Q: What does PBE give for Sn₃Si₂GeO₁₂ (P1, No. 1)?
A: The enthalpy of mixing ΔH_mix from the P2 end members SnSiO₄ and SnGeO₄ is 2.918 meV atom⁻¹.

Task: estimate the PBEsol result for Sn₃SiGe₂O₁₂ (P2, No. 3) (remark: doubtful: it includes the strain energy of another functional's geometry).
Answer: enthalpy of mixing ΔH_mix from the P2 end members SnSiO₄ and SnGeO₄ 7.860 meV atom⁻¹